Calculated properties

## YScIn₂N₄ (R3̄m, no. 166), -4.5% [112̄0] uniaxial strain, lateral dimensions fixed
r2SCAN results
mean nearest-neighbour (NN) spacing: 2.272 Å
minimum first-shell distance around In: 2.290 Å
distance from indium to the furthest atom in its first coordination sphere: 2.360 Å